DFT results

When the (10-10) surface of Hg3Cd3S3TeSe2 (P31m) (12.8 Å thick film) is calculated with PET-MAD-S 1.6 (machine-learned potential), the γ_surf is 0.24 J/m^2.

When the (010) surface of Li2TaNbO6 (Amm2) (13.1 Å film) is calculated with DFT-PBE (remark: doubtful: it includes the strain energy of another functional's geometry), the γ_surf is 0.20 J/m^2.

When the (1 1 0) surface of CuAu-type PtNi (9.5 Å thick film) is calculated with DFT-r2SCAN (remark: doubtful: it includes the strain energy of another functional's geometry), the γ_surf is 2.25 J/m^2.

When the (0 1 0) surface of B4N3P (Cm) (5.5 Å thick film) is calculated with DFT-r2SCAN (remark: doubtful: the cells may differ in a second way, such as a distortion that only some of them made, so their differences needn't come from the stated change), the γ_surf is 0.07 J/m^2.

When the (11-20) surface of Al2Fe4NbTa (R-3m) (8.4 Å thick film) is calculated with MACE-MPA-0 (machine-learned potential), the γ_surf is 2.16 J/m^2.

We ran PBE+D3(BJ) on the (11-20) surface of ZnMg3Se4 (R-3m) (9.6 Å thick film) (remark: doubtful: it includes the strain energy of another functional's geometry) and found that its γ_surf is 1.12 J/m^2.

When the (0 0 1) surface of FeSi-type CrSi (11.4 Å thick film) is calculated with DFT (LDA) (remark: doubtful), the γ_surf is 2.56 J/m^2.

When the (11-20) surface of RuMo (P-6m2) (4.1 Å thick film) is calculated with r²SCAN+SOC (remark: doubtful: it includes the strain energy of another functional's geometry), the γ_surf is 2.76 J/m^2.

We ran vdW-DF-cx on the (1 1 0) surface of NiCo3 (P4/mmm) (3.4 Å thick film) and found that its γ_surf is 3.30 J/m^2.

When the (10-10) surface of FeSe (P63/mmc) (9.7 Å thick film) is calculated with DFT-PBEsol, the γ_surf is 0.80 J/m^2.

We ran WC on the (0 0 1) surface of MoPt2-type Pt2V (12.6 Å thick film) (remark: doubtful: it includes the strain energy of another functional's geometry) and found that its γ_surf is 2.62 J/m^2.

When the (11-20) surface of Al4InP5 (R3m) (3.9 Å thick film) is calculated with PET-OMat-S (machine-learned potential), the γ_surf is 0.63 J/m^2.

We ran DFT-PBE on the (11-20) surface of θ-TaN (P-6m2) (8.8 Å thick film) (remark: doubtful: it includes the strain energy of another functional's geometry) and found that its γ_surf is 3.13 J/m^2.

When the (1 1 0) surface of TiO2 (anatase) (4.0 Å thick film) is calculated with DFT-PBE, the γ_surf is 1.41 J/m^2. In experiments on TiO2 (anatase, I41/amd), the mean surface energy is 0.74 J/m² (anhydrous surface).

We ran PET-OMat-S (machine-learned potential) on the (001) surface of BaS2 (Cmcm) (15.0 Å film) and found that its γ_surf is 0.29 J/m^2.

We ran DFT-PBEsol on the (11-20) surface of TiSi3C4 (P3m1) (6.3 Å film) and found that its γ_surf is 2.38 J/m^2.

When the (1 1 0) surface of beta-Sn (6.3 Å thick film) is calculated with WC (remark: doubtful: it includes the strain energy of another functional's geometry), the γ_surf is 0.72 J/m^2. In the lab, Sn (I41/amd) shows a mean surface energy of 0.685 J/m² (at the melting point).

We ran DFT-PBE on the (1 0 0) surface of orthorhombic MnP (7.8 Å thick film) and found that its γ_surf is 2.44 J/m^2.

We ran PET-OMAD-S (machine-learned potential) on the (001) surface of pyrite-type RhSe2 (Pa-3) (12.2 Å film) and found that its γ_surf is 0.49 J/m^2.

We ran DFT-PBE on the (0 0 1) surface of eta-Sn4Au (Ccce) (6.7 Å thick film) and found that its γ_surf is 0.42 J/m^2.

When the (101) surface of Ta2Si (I4/mcm) (9.7 Å film) is calculated with DFT-PBEsol, the γ_surf is 2.87 J/m^2.

When the (1 0 0) surface of ZnBaOS (Cmcm) (7.8 Å thick film) is calculated with DFT-PBEsol, the γ_surf is 0.77 J/m^2.

We ran MACE-MPA-0 (machine-learned potential) on the (1 0 0) surface of Al2NP (P-4m2) (8.9 Å thick film) and found that its γ_surf is 0.96 J/m^2.

When the (1 0 0) surface of Cs5ClBr4 (I4/m) (11.3 Å thick film) is calculated with DFT-PBEsol, the γ_surf is 0.13 J/m^2.

When the (11-20) surface of SnPbTe2 (R-3m) (9.2 Å thick film) is calculated with SevenNet-l3i5 (machine-learned potential), the γ_surf is 0.21 J/m^2.

When the (0 0 1) surface of AlGaInN3 (P21) (9.8 Å thick film) is calculated with PET-OMAD-S+D3(BJ) (machine-learned potential), the γ_surf is 2.42 J/m^2.

We ran DFT (LDA) on the (1 1 0) surface of AlSb (17.6 Å thick film) (remark: doubtful: it includes the strain energy of another functional's geometry) and found that its γ_surf is 0.72 J/m^2.

We ran WC on the (1 1 0) surface of MoGeSi (I4mm) (11.6 Å thick film) (remark: doubtful: it includes the strain energy of another functional's geometry) and found that its γ_surf is 2.14 J/m^2.

When the (1 1 0) surface of AlGaN2 (P4/mmm) (18.6 Å thick film) is calculated with BLYP (remark: doubtful: it includes the strain energy of another functional's geometry), the γ_surf is 0.51 J/m^2.

We ran WC on the (1 0 0) surface of Zn2MgTe3 (Imm2) (4.4 Å thick film) (remark: doubtful: it includes the strain energy of another functional's geometry) and found that its γ_surf is 0.34 J/m^2.

When the (11-20) surface of MgGaScO4 (R3m) (6.7 Å thick film) is calculated with DFT-PBEsol (remark: doubtful: it includes the strain energy of another functional's geometry), the γ_surf is 1.28 J/m^2.

We ran WC on the (11-20) surface of AlGaNP (P3m1) (5.3 Å thick film) (remark: doubtful: it includes the strain energy of another functional's geometry) and found that its γ_surf is 0.86 J/m^2.